{"compound": "LaNiSb2", "space_group": "P4/nmm", "system": "+1% biaxial strain in the (110) plane", "method": "DFT (PBEsol)", "computed band gap [eV]": 0.00}
{"compound": "tin(IV) selenide", "space_group": "#166", "measured": "SnSe2 (P-3m1): band gap 1.03 eV (n-type)", "method": "r2SCAN meta-GGA", "computed band gap [eV]": 0.58}